o-Hf$_{0.5}$Zr$_{0.5}$O$_{2}$ (Pca2₁, polar), clamped to the polar phase's (111) plane at -2% biaxial strain, in its own lowest orientation, one quasi-random Hf16Zr16O64 cell by HSE06 on r2SCAN+rVV10 geometries (remark: not checked against measurements) → highest filled level relative to the polar Pca21 film's (aligned at the anions) 0.00 eV, lowest empty level relative to the polar Pca21 film's (aligned at the anions) 0.00 eV
polar Pca2₁ HfO$_{2}$ containing Sr on 3.12% of cation sites together with compensating O-site vacancies on 1.56% of O sites, clamped to the polar phase's (111) plane at +1% biaxial strain, in its own lowest orientation, one quasi-random Hf31SrO63 cell by HSE06 on r2SCAN+rVV10 geometries (remark: not checked against measurements) → highest filled level relative to the polar Pca21 film's (aligned at the anions) 0.00 eV, lowest empty level relative to the polar Pca21 film's (aligned at the anions) 0.00 eV